MgRuIrAl (F-43m) by PET-OMat-S (machine-learned potential) -> formation energy from the elements -0.4 eV atom⁻¹
Al3Ga2Rh (Immm) by GGA-PBEsol -> mean density of states in a window of roughly ±0.2 eV centred on E_F 0.246 states/eV per atom, isotropic shear modulus μ (Hill approximation) 41.95 GPa, Young's modulus (Voigt–Reuss–Hill average) 111.1 GPa, isotropic Poisson ratio (VRH) 0.324, polycrystalline P-wave velocity 5.341 km s⁻¹, transverse wave speed c_T in a polycrystalline solid 2.724 km s⁻¹
Cl3FrTl2 (I4/mmm) by GGA-PBEsol -> volume per atom 36 A^3/atom
CaTa2O6 (C2/m) by PBEsol+U -> electron effective mass 1.15 m₀
AlGaN2 (R3m), (0001) in-plane biaxial strain of +1% by B3LYP -> theoretical band gap 4.4 eV
D022 Ni3W, pressure: 5 GPa by r²SCAN -> mean density of states in a window of roughly ±0.2 eV centred on E_F 0.631 states/eV per atom, Fermi-surface average of v_F 3.321 10⁵ m/s
GaIn2La3 (P-3m1), +0.75% uniaxial strain parallel to [11-20] by r2SCAN+D3(BJ) -> volume per atom 29 A^3/atom
FeInRh2 (P4/mmm), -1.5% uniaxial strain parallel to [100] by GGA-PBEsol -> volume per atom 15 A^3/atom
IrMg2Ni (Fm-3m) by vdW-DF2 -> volume per atom 15 A^3/atom
Ga2SeTe2 (Imm2), pressure: 4 GPa by PET-MAD-S 1.6 (machine-learned potential) -> volume per atom 27 A^3/atom
GaMg2Si (Amm2) by r2SCAN+SOC -> volume per atom 19 A^3/atom
KSSeY (R3m) by HSE -> softest optical mode frequency at q = 0 (negative if unstable) 99.89 cm-1
stannite Ag2CoS4Sn, (100) in-plane biaxial strain of +1.6% by SevenNet-l3i5 (machine-learned potential) -> volume per atom 23 A^3/atom
O6PbSrTe (P312) by r2SCAN0 -> theoretical direct band gap 4.476 eV
LiNbO6Sc2 (R3), (0001) in-plane biaxial strain of +1.5% by HSE (remark: without LO-TO splitting) -> highest phonon wavenumber at q = 0 (without LO–TO splitting) 740 cm-1
Ti3S2Se4 (P3m1), -1% biaxial strain in the (0001) plane by r²SCAN -> theoretical band gap 0.0 eV
Mg2Zn4S3Se3 (P2/m) by GGA-PBEsol (remark: without LO-TO splitting) -> highest phonon wavenumber at q = 0 (without LO–TO splitting) 310 cm-1
AuCrO2 (Cmcm) by HSE (remark: doubtful) -> harmonic mean of the directional hole effective masses 0.708 m₀
Sr2PbO4-type Cd2O4Sn, +0.75% uniaxial strain parallel to [001] by GGA-PBEsol -> softest optical mode frequency at q = 0 (negative if unstable) 74.38 cm-1, orientation-averaged phonon thermal conductivity at 300 K 5.826 W/(m K), mean phonon thermal conductivity κ_ph at 300 K, excluding phonon-isotope scattering 5.877 W/(m K)
At3BrN4Ti4 (Fmm2), using the Hf4N4At3Br cell parameters by rVV10 -> theoretical band gap 0.0 eV
SrLaAg2Si2 (P-3m1), on the lattice of SrLaAg2Ge2 by r2SCAN+SOC -> mean density of states in a window of roughly ±0.2 eV centred on E_F 0.587 states/eV per atom
Cu2InGaSe4 (I-42m) by PBEsol+D3(BJ) -> volume per atom 22 A^3/atom
BrCl2Cs (R-3m) by TASK (remark: doubtful) -> electron effective mass 1.53 m₀
AlInN4Sc2 (P4mm) by LDA (remark: doubtful: it includes the strain energy of another functional's geometry) -> formation energy from the elements -1.5 eV atom⁻¹